Calculated properties

1. YAu2GaAl (P4/nmm), neutral aluminum vacancy, 30-atom cell: r2SCAN average nearest-neighbor outward relaxation at the defect site -0.116 Å, largest displacement of a host atom 0.119 Å
2. Sn2TeSe6, neutral Sn-on-Se antisite (next to 1 Sn and 2 Te) in a sheet, 27-atom cell, from the pure elements: PBEsol E_f 0.94 eV
3. YZr3C2S2(11-20) slab (P3m1), 8.6 Å film: HSE06 computed E_g 0.00 eV
4. Hf3C2 (R-3m), (11-20) surface, 9.8 Å film: r2SCAN+SOC mean density of states in a window of roughly ±0.2 eV centred on E_F 0.599 states/eV per atom